Calculated properties

Formula  Symmetry  System  Method  Remark  Result  expt.
MoFeIr6  P4/mmm  neutral missing molybdenum atom, 32-atom supercell, elemental reference states  PET-OMat-S (machine-learned potential)  not the ground state  defect formation energy 3.12 eV  -
HfAgZn14  Amm2  neutral missing zinc atom (next to 14 Zn), 32-atom supercell, elemental reference states  GGA-PBEsol  -  defect formation energy 0.27 eV  -
Li2TeF6  P-31m  (10-11) surface, 9.6 Å film  HSE06  -  calculated E_gap 5.42 eV  -
HgGa4P4Se  R3m  (11-20)-oriented surface, thickness t = 3.9 Å  r²SCAN  -  electron affinity (EA) 3.85 eV  -
Na3Ag3Mn3Te5S  P31m  intermediate pair  r²SCAN  not the ground state  total magnetization of the cell 30 μ_B; highest spin magnetic moment among all atomic sites 4.471 μ_B; pair interaction energy (negative = attractive) -0.066 eV  -
LaYAu4  -  thin film exposing the (101) face, roughly 10 Å in thickness, outermost Au sites occupied by Cu  HSEsol+SOC  -  calculated E_gap 0.00 eV  -
AgSnCl3  R-3  -  AM05  -  heat of formation -0.80 eV atom⁻¹  -
BaMgY2O5  Immm  (100)-oriented surface, thickness t = 3.8 Å  r²SCAN  -  γ_surf 1.16 J m-2  -
In2Ga4N5As  P3  neutral missing gallium atom (4-fold site), 36 atoms/cell  r2SCAN+D3(BJ)  -  calculated maximum gap around the Fermi energy 0.300 eV; calculated gap between the highest occupied and lowest unoccupied levels 0.174 eV  -
La3Pd2CuAl3  P31m  gadolinium incorporated on the lanthanum sublattice, 1 of 9 replaced  TASK  -  density of states N(E) averaged over approximately EF ± 0.4 eV 0.444 states/eV per atom; near-EF spin polarization 0.40 %; total magnetization of the cell 7.259 μ_B; highest spin magnetic moment among all atomic sites 6.863 μ_B  -
MgCdSn2F12  I4/mmm  -  LDA  doubtful: it includes the strain energy of another functional's geometry  heat of formation -2.52 eV atom⁻¹  -
Pt13Ni3  Amm2  -  LDA  -  density of states N(E) averaged over approximately EF ± 0.4 eV 1.533 states/eV per atom; near-EF spin polarization -20.23 %; highest spin magnetic moment among all atomic sites 0.782 μ_B  -
BaTiO3  P2_1/m  (001)-oriented surface, thickness t = 18.9 Å  vdW-DF2  -  electron affinity (EA) 2.13 eV  BaTiO3 (phase not stated): electron affinity = 3.82 eV (conduction band minimum relative to vacuum)
Hf2Mo3Si4  P21/c  -  PET-OMAD-S (machine-learned potential)  without LO-TO splitting  top zone-centre optical mode 433 cm-1  -
SmNi4Sn2  I4/mcm  -  HSE06  -  calculated E_gap 0.00 eV  -
HfTaFe4  F-43m  aluminum incorporated on the iron sublattice, 1 of 16 replaced  r²SCAN  -  lattice parameter a 6.949 angstrom; ⟨d⟩ from the doped site to its 6 NNs 2.495 angstrom; change in cell volume per atom 0.706 %  -